Calculated properties

Within PBEsol, at the ground state's structure, BaSrYAlO<sub>5</sub> [Ima2] is found to have an estimated energy of the trivalent cerium 5d state below the bottom of the conduction band of 0.88 eV.

Within a fit to the RPA's screening (on r2SCAN's bands), CsGaSe<sub>2</sub> [C2/c] is found to have a screening parameter μ of 1.14 Å⁻¹.

Sc2(CN2)3 [P63/mcm] was studied in DFT-r2SCAN, where its calculated E<sub>gap</sub> equals 2.9 eV.

When SrTiO3 (Pm-3m) is measured, the density is 5.1 g/cm³ (synthetic, specific gravity). Within DFT-r2SCAN, SrTiO<sub>3</sub> [R-3c] is found to have a theoretical density of 5.11 g/cm3 and a cohesive energy of 6.45 eV atom⁻¹.

Within DFT-r2SCAN, Gd<sub>3</sub>Ir [Pnma] is found to have a theoretical density of 9.82 g/cm3, a formation energy with respect to competing phases of 5 meV/atom, a cohesive energy of 5.33 eV atom⁻¹ and a N(E<sub>F</sub>) of 0.74 per eV per atom.

Within DFT-HSE06, CdZn<sub>6</sub>O<sub>7</sub> [R3] is found to have a calculated E<sub>gap</sub> of 2.1 eV.

Within rev-vdW-DF2, MgAl2Te4 [R-3m] is found to have a theoretical density of 4.47 g/cm3 and a formation energy with respect to competing phases of 33 meV/atom.

LiAu<sub>14</sub>Zn<sub>10</sub>In<sub>3</sub> [P6<sub>3</sub>/mmc] was studied in DFT-r2SCAN, where its shear modulus equals 24 GPa and its modulus of elasticity equals 67 GPa.

Within DFT-r2SCAN, Fe<sub>4</sub>GaBi [P-62m] is found to have a theoretical density of 8.36 g/cm3, a formation energy with respect to competing phases of 210 meV/atom, a cohesive energy of 3.84 eV atom⁻¹ and a N(E<sub>F</sub>) of 0.52 per eV per atom.

Y<sub>10</sub>HfN<sub>12</sub> [I4mm] was studied in DFT-r2SCAN, where its formation energy equals -1.8 eV atom⁻¹.

RbKF<sub>2</sub> [P6<sub>3</sub>/mmc] was studied in DD-r2SCANH with spin-orbit coupling, where its DD-r²SCANH direct–fundamental gap difference E<sub>g</sub>,dir − E<sub>g</sub> equals 0.00 eV.

Within r2SCAN+rVV10, GdBi<sub>17</sub>Sb<sub>6</sub>TeSe<sub>35</sub> [Pm] (remark: the magnetic order is undecided) is found to have a site magnetic moment (max.) of 6.99 μB, a μ<sub>0M</sub> of 0.05 T and a min(E<sub>non</sub>-FM) − E<sub>FM</sub> of 0.0 meV per magnetic atom.

TcTe7S4O28 [P1] was studied in r2SCAN+rVV10, where its formation energy equals -1.3 eV atom⁻¹.

Mo<sub>3</sub>Au<sub>2</sub>N<sub>2</sub> [P-3m1] was studied in DFT-r2SCAN, where its theoretical density equals 13.04 g/cm3, its formation energy with respect to competing phases equals 81 meV/atom, its cohesive energy equals 4.99 eV atom⁻¹ and its N(E<sub>F</sub>) equals 0.50 per eV per atom.

huanzalaite (MgWO<sub>4</sub>) was studied in DFT-r2SCAN, where its optical dielectric constant calculated with r2SCAN equals 4.10.

Within DFT-r2SCAN, Ag<sub>3</sub>Zn<sub>4</sub> [P6<sub>3</sub>/m] is found to have a magnetic moment of 0.0 μB/atom.